First-principles data

We ran SevenNet-l3i5 (machine-learned potential) on Mn3Fe3Co2Ni2 in P4mm (-2.25% biaxial (001) strain at constant perpendicular cell length) and found that its energy relative to the unstrained cell is 15.16 meV/atom and its mean in-plane stress, positive in tension is -11.61 GPa.
We ran PET-OMat-S+D3(BJ) (machine-learned potential) on La2SnBr2 in R-3m (-2% (0001) biaxial strain) and found that its energy relative to the unstrained cell is 3.973 meV/atom and its mean in-plane stress, positive in tension is -0.906 GPa.
When LuAgO2 in P63/mmc (+3.38% shear strain between [0001] and [1-100]) is calculated with PET-OMat-S (machine-learned potential), the energy relative to the unstrained cell is 0.660 meV/atom and the shear stress is 0.379 GPa.
When tetragonal scheelite BiVO4 in I41/a (+1.6% (001) biaxial strain) is calculated with SevenNet-l3i5 (machine-learned potential), the energy relative to the unstrained cell is 3.803 meV/atom and the mean in-plane stress, positive in tension is 2.829 GPa.
When CaNaAuGeS4 in C2 (-4.5% biaxial strain in the (010) plane, other dimensions held) is calculated with MACE-MPA-0 (machine-learned potential), the energy relative to the unstrained cell is 28.61 meV/atom and the mean in-plane stress, positive in tension is -4.780 GPa.
We ran SevenNet-l3i5 (machine-learned potential) on Sc2Fe2CoAl in C2/m (-1% biaxial strain in the (100) plane) and found that its energy relative to the unstrained cell is 1.390 meV/atom and its mean in-plane stress, positive in tension is -1.534 GPa.
When KTcCl6 in R-3m (+2.25% shear deformation between [1-100] and [11-20]) is calculated with PET-MAD-S 1.6 (machine-learned potential), the energy relative to the unstrained cell is 0.182 meV/atom and the shear stress is 0.070 GPa.
We ran SevenNet-0 (machine-learned potential) on BaSr2Ti3O9 in P-3m1 (+2.4% strain applied along the [11-20] axis) and found that its energy relative to the unstrained cell is 5.449 meV/atom and its uniaxial stress, positive in tension is 5.777 GPa.
When PtCo3Al4 in P4/mmm (+1.5% [110] uniaxial strain, lateral dimensions fixed) is calculated with PET-MAD-S 1.6 (machine-learned potential), the energy relative to the unstrained cell is 2.522 meV/atom and the uniaxial stress, positive in tension is 4.385 GPa.
When TaAs in I41md (+2% [100] uniaxial strain, lateral dimensions fixed) is calculated with HSE, the energy relative to the unstrained cell is 6.690 meV/atom and the uniaxial stress, positive in tension is 6.163 GPa.
When coesite (SiO2) in C2/c (+0.8% (010) biaxial strain) is calculated with non-SCC DFTB (tight binding), the energy relative to the unstrained cell is 1.078 meV/atom and the mean in-plane stress, positive in tension is 1.971 GPa.
We ran GGA-PBEsol on RbSeO2F in P21/m (-0.8% (001) biaxial strain) and found that its energy relative to the unstrained cell is 0.636 meV/atom and its mean in-plane stress, positive in tension is -0.408 GPa.
When In2Ga2P3Sb in Cm (+3% (010) biaxial strain) is calculated with r²SCAN, the energy relative to the unstrained cell is 17.94 meV/atom and the mean in-plane stress, positive in tension is 3.724 GPa.
We ran GGA-PBEsol on Pd2TeSeS2 in P1 (-0.5% biaxial strain in the (001) plane) and found that its energy relative to the unstrained cell is 0.507 meV/atom and its mean in-plane stress, positive in tension is -0.741 GPa.
When 2H-AgAlO2 (+1.2% shear deformation between [11-20] and [1-100]) is calculated with GGA-PBEsol, the energy relative to the unstrained cell is 0.533 meV/atom and the shear stress is 1.282 GPa.
When a sheet of TiS2 (+2% biaxial strain in its plane) is calculated with r²SCAN, the energy relative to the unstrained cell is 7.653 meV/atom and the mean in-plane stress, positive in tension is 1.929 N/m.